Calculated properties

ordered Si2.5Ge1.5C (I-4m2), (100)-oriented surface, 5.4-Å-thick slab by optB88-vdW (remark: doubtful: it includes the strain energy of another functional's geometry) → γ_surf 1.3 J/m²
CrB-type ZrNi, (010)-oriented surface, 14.8-Å-thick slab by DFT (PBEsol) → DOS near EF (about ±0.2 eV) 0.886 states/eV per atom
ordered W0.5Mo0.5N (Pnnm) by DFT (PBE) → DOS near EF (about ±0.2 eV) 0.442 states/eV per atom, VRH shear modulus G 231.5 GPa, Hill Young's modulus EH 573.8 GPa
In3PAsSb (Cm), (010)-oriented surface, 6.5-Å-thick slab by r2SCAN meta-GGA → CBM depth below vacuum 4.4 eV
rock salt SrS, (110)-oriented surface, 8.5-Å-thick slab by SCAN → calculated minimum direct band gap 2.715 eV [observed: bulk SrS (NaCl type, Fm-3m): smallest direct gap = 4.83 eV (single crystal, 2 K, direct gap at X point)]
Zn3O2S (Imm2), (100)-oriented surface, 5.2-Å-thick slab by PBE+D3(BJ) → ionization energy 6.0 eV
K2PdBr4 (potassium palladium bromide) (P4/mmm), Cu substituting for Pd, 25% Cu doping by PBE+U → cell spin magnetic moment 0.999 Bohr magnetons, maximum site-projected spin moment 0.441 Bohr magnetons
Li3Sc (Immm) by DFT (PBEsol) → ΔEf 0.2 eV per atom
ordered Sc0.5In0.5N (P4/mmm), (110)-oriented surface, 6.8-Å-thick slab by DFT (PBEsol) → mean nearest-neighbour (NN) spacing 2.229 Å, film thickness t from the outermost nuclear positions 4.624 Å, min. internuclear distance 2.173 Å
Zn4ZrSb2As2 (P4/mmm), S substituting for As (4-fold site), 25% S doping by DFT-LDA → DOS near EF (about ±0.4 eV) 0.333 states/eV per atom
Ga5AlAs3Sb3 (R3), Fe substituting for Ga (site 3 of 3), 1 in 10 by DFT (PBE) (remark: doubtful: it includes the strain energy of another functional's geometry) → substitutional energy 1.8 eV
Ta-Nb-Ru compound TaNb2Ru9 (P-3m1) by DFT-LDA → DOS near EF (about ±0.4 eV) 1.098 states/eV per atom